{"compound": "TaW3Rh2", "space_group": "Cmmm", "method": "DFT (r2SCAN)", "ρ [g/cc]": 16.82, "mean nearest-neighbour (NN) spacing [Å]": 2.671, "length of lattice vector a [Å]": 3.587, "length of lattice vector b [Å]": 4.177, "c-axis length [Å]": 12.36, "average Rh-site bond length (14 nearest neighbors) [Å]": 2.888}